DFT results

- gas-phase reaction SbH2(OtBu) → SbH2(OH) + Me2C=CH2: r2SCAN-D4//PBE0-D3(BJ) (remark: not checked against measurements) enthalpy of activation, ΔH‡, at T = 298 K for one step 205.4 kJ mol⁻¹
- gas-phase ion-pair formation e⁻ + 1,3,5-C6H3F3 → C6H3F2⁺ (SMILES Fc1c[c]cc(F)c1) + F⁻ + e⁻, parent molecule: 1,3,5-trifluorobenzene: CCSD(T)//ωB97X-D3(BJ) (remark: not checked against measurements) thermochemical reaction threshold ΔE(0 K) 10.99 eV
- clean (101) facet of anatase-phase TiO2, ordered monolayer of the amine C18H39N (R-NH2 → RNH2*, R = octadecyl): rev-vdW-DF2 (remark: not checked against measurements; a small difference, which magnifies errors) ΔE per added molecule (2.58 → 3.45 molecules/nm², ΔE < 0 favorable) -2.5 eV, ΔE per added molecule (3.45 → 5.17 molecules/nm², ΔE < 0 favorable) -2.3 eV
- VN(001)/P4mm-BaTiO3(001)/VN(001) capacitor under short-circuit boundary conditions, 17 cation planes thick, ending in BaO, rock-salt VN strained to fit the film, abrupt single-domain model: PBEsol with a finer k-mesh on r2SCAN+rVV10 geometries (remark: the same calculation in HSE06 missed its lab check; carriers spilled into the film in r2SCAN+rVV10, so barriers and fields reflect a pinned band edge, not the interface) electron Schottky barrier height with polarization pointing away from the interface -0.43 eV, Φn (P pointing toward the interface) 0.13 eV, φBp at the interface where P points from the electrode into the film 2.26 eV, p-type SBH (polarization into the interface) 1.70 eV
- gaseous GeH2(NMe3), name: dihydrido(trimethylamine)germanium: binary-encounter-Bethe (BEB) theory on Hartree-Fock orbitals with an ωB97M-V threshold (remark: not checked against measurements) peak electron-impact total ionization cross section (TICS) 15.2 Å², energy of the electron-impact ionisation cross-section maximum 66 eV
- bulk LaF3 (P-3c1), etch reaction LaF3(s) + CH4(g) → LaF2(CH3)(g) + HF(g): r2SCAN+rVV10 total reaction energy per atom removed 7.44 eV
- the gas-phase silylation Pt(CH3)3Cp + SiH4 → Pt(SiH3)(CH3)3 + CpH: transition-state theory with Eckart tunneling on r2SCAN-D4//ωB97X-D3(BJ) (remark: not checked against measurements) log₁₀ of the second-order rate constant (cm³ molecule⁻¹ s⁻¹) in the infinite-pressure limit at 100 °C -29.9, log₁₀ of the second-order rate constant (cm³ molecule⁻¹ s⁻¹) in the infinite-pressure limit at 200 °C -26.7, log₁₀ of the second-order rate constant (cm³ molecule⁻¹ s⁻¹) in the infinite-pressure limit at 300 °C -24.5, log₁₀ of the second-order rate constant (cm³ molecule⁻¹ s⁻¹) in the infinite-pressure limit at 400 °C -22.9
- Zr3Ga5 (Cmcm), r2SCAN structure, axes b < a < c: PBEsol average carrier speed at the Fermi level 4.26 ×10⁵ m/s
- wurtzite AlN alloyed with Sc at 33.3% of cation sites, where Sc-containing and Sc-free basal cation planes alternate, relaxed lattice, Al32Sc16N48 simulation cell: r²SCAN (remark: the same calculation in r2SCAN+rVV10 missed its lab check) εxx^∞ (x ⊥ c) 5.02, εzz^∞ (z ∥ c) 5.08
- gas-phase reaction Ti(CH3)2Cp2 → Ti(CH3)2Cp + Cp: a collision-limit estimate on ωB97M-V//PBE0-D3(BJ) with Lindemann falloff (remark: not checked against measurements; unsure, as CCSD(T) disagrees) log10 of the upper-bound first-order rate constant (s⁻¹) at 300 °C under 100 Pa of N2 -5.2
- an O vacancy with added NH near the interface of amorphous HfO2 on amorphous In2O3, 5.4 Å into the amorphous HfO2 from interface 1: HSE06 (remark: one site in one model; the passivant doesn't stay bonded at the defect) net spin polarization N↑ − N↓ in charge state +4 2 μB, largest atomic Hirshfeld spin population, on N, charge state +4 0.90 μB
- the reaction CH3NH* → CH2NH* + H* on Ni/Si-terminated NiSi(010) (axes b < a < c): rev-vdW-DF2 (remark: the barrier may be too low, as DFT didn't follow the whole path) d(C–H) at the transition state for the bond being cleaved 1.90 Å, magnitude of the TS imaginary frequency with the slab atoms held fixed 188 cm⁻¹, q_Bader(ads) at the TS -0.84 e, zero-point energy contribution to the forward activation barrier -0.14 eV
- Sc2O3 (bulk) (Ia-3), etch reaction 1/2 Sc2O3(s) + 3 HCOOH(g) → Sc(HCOO)3(g) + 1.5 H2O(g): HSE06-D3(BJ)//r2SCAN+rVV10 (remark: only r2SCAN+rVV10 has a lab check's verdict) total reaction energy per atom removed 1.02 eV
- gas-phase reaction Al(OMe)3 → Al(OMe)2 + OMe: a collision-limit estimate on CCSD(T)//PBE0-D3(BJ) (remark: not checked against measurements) upper-bound log10 k(p→∞) at 200 °C, with k in s⁻¹ -33.7, upper-bound log10 k(p→∞) at 300 °C, with k in s⁻¹ -24.4, upper-bound log10 k(p→∞) at 400 °C, with k in s⁻¹ -17.9
- W(110) with a (2×1) overlayer of 0.5 ML O in threefold hollow sites, reaction H2 → H* + H*, simulation cell cross-section 1.13 nm²: optB88-vdW//r2SCAN+rVV10 (remark: not checked against measurements) E(adsorbed products) − E(separated reactants) -0.78 eV
- the gas-phase dissociative electron attachment e⁻ + CBrI3 → CI3 + Br⁻: CCSD(T)//ωB97X-D3(BJ) (remark: not checked against measurements) thermochemical reaction threshold ΔE(0 K) -1.12 eV
- surface reaction CCHCHC(C)CCHO_ads → CCHCHC(C)C_ads + HCO_ads over Ru(0001): harmonic transition-state theory on RPBE//rev-vdW-DF2 log10(k1/s⁻¹), forward step, T = 200 °C 4.6, log10(k1/s⁻¹), forward step, T = 300 °C 6.0, log10(k1/s⁻¹), forward step, T = 400 °C 7.0, log10 of the reverse rate constant in s⁻¹ at 300 °C, per site at unit coverages 7.4
- the reaction SiBrCH3* → CH3* + SiBr* on Si-terminated tetragonal MoSi2(112): harmonic transition-state theory on rev-vdW-DF2 (remark: this method missed its lab check on barriers; the surface itself rearranges) log10(k1/s⁻¹), forward step, T = 200 °C 0.4, log10(k1/s⁻¹), forward step, T = 300 °C 2.5, log10(k1/s⁻¹), forward step, T = 400 °C 4.0, log10 of the reverse rate constant in s⁻¹ at 300 °C, per site at unit coverages 1.0
- polar orthorhombic (Pca21) HfO2 with Be on 3.12% of the cation sites and compensating vacancies on 1.56% of the O sites, (001) film at +2% biaxial strain, one quasi-random Hf31BeO63 cell: PBEsol (remark: not checked against measurements) lattice parameter a 5.334 Å, b-axis lattice parameter 5.133 Å, unit-cell parameter c 4.974 Å
- amorphous hydrogenated silicon carbide (a-SiC:H) containing 42 at.% hydrogen (Si40C44H60 model), one NO molecule, bottleneck geometry for a single cell: centre to nearest atom of the empty glass 1.58 Å, shortest guest–glass separation N···H 1.41 Å: r2SCAN on r2SCAN+rVV10 geometries (remark: not checked against measurements; the glass is a bond-switching model; the search can miss sites where the gas takes an electron or reacts; for the intact gas, which may also react with the glass; what the saddle joins is unconfirmed; the gas is partly an ion, which semilocal DFT favours; the top is approximate, as no saddle converged) overall permeation barrier along the optimal minimum-energy path (MEP) through the glass, referenced to the isolated gas species 0.77 eV, diffusion energy barrier ΔE_diff (top of the easiest pathway through the glass, with the lowest-energy site as zero) 0.84 eV
- substrate-free ZrO2 film 5 cation layers thick, cut parallel to the (101) plane of the tetragonal P42/nmc crystal, indexed with a = 3.6 Å, b = 3.6 Å, c = 5.2 Å, coverage of 3 H2O per 45 Å² on each surface: r2SCAN on r2SCAN+rVV10 geometries (remark: the same calculation in r2SCAN+rVV10 missed its lab check) surface energy (mean of both faces, relative to the crystal and free H2O at 0 K) -0.05 J/m², adsorption energy per H2O relative to the bare film (negative if favorable) -1.216 eV
- rocksalt lutetium monosulfide (Fm-3m), after r2SCAN structural relaxation: HSE06 + Boltzmann transport with a constant mean free path (remark: the same calculation in r2SCAN missed its lab check) ordinary RH (295 K, B → 0) -1.90 ×10⁻¹⁰ m³/C
- Mo (molybdenum) (Im-3m), substitutional Sb on the Mo site at the maximum of the generalized stacking fault energy (GSFE) curve for 1/2[1-11] slip on the (110) plane: r²SCAN (remark: not checked against measurements; the reference site may not be converged) segregation energy at the site closest to the fault plane (negative = bound) -0.838 eV, change in fault energy per 1% of sites, estimated for a dilute random solid solution -33.4 mJ/m²
- Hf(NH)Cl* → Hf(NH)* + Cl* on Hf/N-terminated HfN(100): rev-vdW-DF2 (remark: the program warned about an electronic state) d(Hf–Cl) at the transition state for the bond being cleaved 3.92 Å, magnitude of the TS imaginary frequency with the slab atoms held fixed 48 cm⁻¹, q_Bader(ads) at the TS -0.87 e, zero-point energy contribution to the forward activation barrier -0.02 eV
- otherwise H-covered Si(110), band of the rock of SbH2 bonded to Si (one mode per cell) at the reacting site after the step SbH3(g) → SbH2* + H* (at two bonded surface atoms (bare Si and bare Si)), 1.3 nm² cell: PBEsol (remark: not checked against measurements; the product may have lower forms; rough, from few k-points) IR band intensity per simulation cell (sum over both field directions parallel to the surface) 16 km/mol
- amorphous In-Ga-Zn oxide (In:Ga:Zn = 1:3:2), Zn atom (bonded to 4 O; 3.76 Å from the defect) at interstitial H (charge +1; as a hydroxyl; nearest metals Ga at 2.5 Å, In at 2.6 Å, Zn at 2.7 Å, Ga at 2.9 Å and Ga at 3.3 Å): LAK on r2SCAN geometries (remark: such values missed their lab check; a learned potential made the glass; the sign means little, as η is near 1) ⁶⁷Zn quadrupole coupling C_Q (eQV_zz/h) 11.4 MHz
- gas-phase dissociative electron attachment e⁻ + SnMe3(vinyl) → SnMe3⁻ + C2H3: CCSD(T)//ωB97X-D3(BJ) (remark: not checked against measurements) thermochemical reaction threshold ΔE(0 K) 1.74 eV
- bixbyite diindium trioxide (Ia-3), complex of interstitial fluorine and interstitial fluorine, charge -1, spin 1/2, about C1 symmetry, nucleus: In with 6 O at 2.11 to 2.24 Å, 4.64 Å from the atom with the most spin: HSE06 net spin within the atom's Voronoi cell 0.000 electrons, s-orbital spin population in the atom's PAW sphere -0.001 electrons, atomic d spin population ρd (PAW sphere) 0.001 electrons
- delta-Ni5Ga3, with lattice parameters ordered a < b: HSE06 (remark: not checked against measurements; this method has a lower state, which isn't used) SF, summed over both spins 23.5 Å⁻², average carrier speed at the Fermi level 6.07 ×10⁵ m/s, density of states at the Fermi level 0.319 states/(eV atom)
- interstitial hydrogen in amorphous indium gallium zinc oxide (In:Ga:Zn = 3:1:1), 168-atom supercell, sample 3: HISS (remark: a learned potential made the glass; not checked against measurements) conduction band minimum minus the (+1/-1) transition level from the lowest formation energy over sites in each charge state (only the hydride included for -1) -0.96 eV, EC − ε(+1/-1) with each charge state at its lowest-energy site -0.55 eV
- monolayer H-MoTe2 on a polar monolayer of CuInP2S6, √3×√3 on 1×1 cells, rotated by 30°, the polar layer strained to fit, the polar layer's dipole away from H-MoTe2, which lies on its side without the Cu: HSE06 on r2SCAN+rVV10 geometries (remark: not checked against measurements) valence band offset (H-MoTe2's edge minus the polar layer's) 1.870 eV, valence band edge of H-MoTe2 relative to the vacuum below the polar layer -4.733 eV, conduction band offset (H-MoTe2's edge minus the polar layer's) 0.575 eV, conduction band edge of H-MoTe2 relative to the vacuum below the polar layer -3.194 eV
- amorphous form of InGaZnO4, O atom (neighbours Ga at 1.84 Å (which has 4 O), Zn at 1.93 Å (4 O), Zn at 2.05 Å (4 O); 2.95 Å from the defect) at an O vacancy (charge 0; the missing O was bonded to 1 Ga and 3 Zn; nearest metals Zn at 1.7 Å, Zn at 1.8 Å, Ga at 1.8 Å, Zn at 2.6 Å and In at 3.4 Å): LAK on r2SCAN geometries (remark: such values missed their lab check; a learned potential made the glass) nuclear quadrupole coupling constant C_Q of ¹⁷O -3.16 MHz, ηQ 0.74